r2SCAN run on MoNiIr2 (Pmmn) finished: EFG Vzz (Ir) = -8.51 ×10²¹ V/m², asymmetry parameter of the electric field gradient at Ir = 0.56, magnitude of the Ir quadrupole coupling constant = 168 MHz, highest pure quadrupole resonance frequency of iridium = 88.3 MHz
r2SCAN with HSE06 band edges run on BaIn2O4 (P21/c, no. 14), Cl on the O site (Cl_O), site 4e, (x, y, z) = (0.09, 0.69, 0.45), μ limit with the lowest defect E_form (remark: further charges may be stable) finished: E_form (EF at midgap) = 0.68 eV
r2SCAN run on Y2AuZn (Pm), 197Au Mössbauer spectrum finished: quadrupole splitting ΔEQ of Au = 3.06 mm/s, EFG Vzz (Au) = 28.8 ×10²¹ V/m², asymmetry parameter of the electric field gradient at Au = 0.05
r2SCAN with spin–orbit coupling run on FeCu4Zn5 (P4/mmm, no. 123) finished: orbital moment μL of Fe for spins parallel to the c axis = 0.056 μ_B, Fe orbital moment for magnetization along the a axis = 0.061 μ_B
r2SCAN with spin–orbit coupling run on Mn2Pd5Au5 (C2/m, no. 12) finished: MAE = 0.099 meV per magnetic atom, μ₀H_a = 0.73 T
r2SCAN with spin–orbit coupling run on Zr2Co3Zn (R-3m, no. 166) finished: magnetocrystalline anisotropy coefficient = -1.89 MJ/m³, MAE = -0.35 meV per magnetic atom
r2SCAN run on Rb3MnH6 (Fm-3m, no. 225) finished: computed VBM–CBM gap = 0.41 eV
r2SCAN run on IrAuSn2 (P-3m1, no. 164), 193Ir Mössbauer effect finished: quadrupole splitting ΔEQ of Ir = -1.45 mm/s, EFG Vzz (Ir) = -9.39 ×10²¹ V/m², asymmetry parameter of the electric field gradient at Ir = 0.00
r2SCAN run on CoAuGe2 (R-3m, no. 166) finished: magnitude of the Au quadrupole coupling constant = 368 MHz, highest pure quadrupole resonance frequency of gold = 184 MHz
r2SCAN with spin–orbit coupling run on Gd2Hf2O7 (C2/m) finished: magnetocrystalline anisotropy coefficient = 0.088 MJ/m³, MAE = 0.050 meV per magnetic atom
r2SCAN run on CsNaBiF6 (P-31c, no. 163) finished: in-plane (ab) electron effective mass = 13 m₀
r2SCAN run on YRhIr2B (P4/mmm, no. 123), 193Ir Mössbauer effect finished: quadrupole splitting ΔEQ of Ir = -2.34 mm/s, EFG Vzz (Ir) = -14.8 ×10²¹ V/m², asymmetry parameter of the electric field gradient at Ir = 0.35
r2SCAN with spin–orbit coupling run on NiPd2Pt2 (R-3m, no. 166) finished: orbital moment μL of Ni for spins parallel to the c axis = 0.044 μ_B, orbital moment μL of Pd for spins parallel to the c axis = 0.041 μ_B, orbital moment μL of Pt for spins parallel to the c axis = 0.053 μ_B, Ni orbital moment for magnetization along the a axis = 0.000 μ_B, Pd orbital moment for magnetization along the a axis = 0.027 μ_B, Pt orbital moment for magnetization along the a axis = 0.085 μ_B
HSE06 run on amorphous N40O20Si40, holes trapped by the film itself, averaged over sites (remark: this method failed its lab check in oxides; a learned potential made the glass; often metastable) finished: (2+/+) double donor level above the valence band = -0.50 eV, (2+/0) transition level above the valence band = -0.02 eV, (2+/0) transition level below the conduction band = 4.80 eV
r2SCAN run on Ba2Pd4AuIn3 (P-4m2, no. 115), 197Au Mössbauer effect finished: quadrupole splitting ΔEQ of Au = 0.96 mm/s, EFG Vzz (Au) = 9.10 ×10²¹ V/m², asymmetry parameter of the electric field gradient at Au = 0.00
r2SCAN run on ordered FeSb1.5As0.5 (Pm, no. 6) finished: θCW = 39 K